Calculated properties

Y3ScPt4Sb4 (P-43m) was studied in LDA, where its enthalpy of formation equals -1.24 eV/atom.
Within PBEsol, MnCo₂Pb₃ (Cmmm) is found to have an enthalpy of formation of 0.30 eV/atom.